Within DFT-PBE, Co<sub>2</sub>NiPtGe<sub>2</sub>Si<sub>2</sub> (Pmm2, #25) (1 + 1 superlattice) (remark: doubtful: it includes the strain energy of another functional's geometry) is found to have a formation energy per atom of -0.26 eV per atom.
DyLuIr<sub>6</sub>B<sub>4</sub> (P6/mmm, #191) (1 + 1 superlattice) was studied in DFT-PBEsol, where its formation energy per atom equals -0.69 eV per atom.
Within AM05, Fe<sub>2</sub>PdPtNi<sub>4</sub> (Pm, #6) (2 + 2 superlattice) (remark: doubtful: it includes the strain energy of another functional's geometry) is found to have a formation energy per atom of -0.09 eV per atom.
RbNaH<sub>2</sub>O<sub>2</sub> (Pm, #6) was studied in DFT-PBEsol, where its formation energy per atom equals -1.31 eV per atom.